Calculated properties

GaSc2N3 [I4/mmm], at 3 GPa
functional: r2SCAN meta-GGA
average volume per atom: 10.8 A^3/atom